Calculated properties

an O vacancy near the interface of GeO2 on Ge(111) (1.4 Å into the amorphous GeO2 from interface 1, at a site bonded to 2 Ge) was studied in DFT-HSE06 (remark: one site in one model; one charge is only metastable; not converged with the cell's size; this method missed its lab check), where its defect level (+2/+1) above EV of germanium equals -0.14 eV, its (+2/+1) charge transition level below the CBM of Ge equals 0.81 eV, its Et − Ev (+2/+1), a-GeO2 equals 3.20 eV, its separation between the amorphous GeO2 conduction-band edge and the +2/+1 trap level, EC − Et equals 1.99 eV, its defect level (+1/0) above EV of germanium equals -1.52 eV and its (+1/0) charge transition level below the CBM of Ge equals 2.18 eV.
The beryllium-aluminum pair (BeSi–AlSi) in 4H-SiC in P63mc (4H polytype, charge -1, spin 1, on the hexagonal site of Si and the hexagonal site of Si, about C1 symmetry) was studied in r²SCAN on HSE06 geometries (remark: the ground state is unsure), where its sum of Al atomic spin populations equals 0.03 electrons, its sum of Be atomic spin populations equals 0.10 electrons, its sum of C atomic spin populations equals 1.82 electrons and its sum of Si atomic spin populations equals 0.06 electrons.